[WC] SrPt2ZnGe, (100) film, about 9 Å thick (on the ordered crystal's own axes), with Ir for the outermost Pt (remark: doubtful): near-Fermi-level density of states (DOS, window half-width ≈ 0.2 eV) = 0.410 states/eV per atom
[DFT-PBEsol] RhPt5 (Cmmm), (100) surface, 7.8 Å film: near-Fermi-level density of states (DOS, window half-width ≈ 0.2 eV) = 1.722 states/eV per atom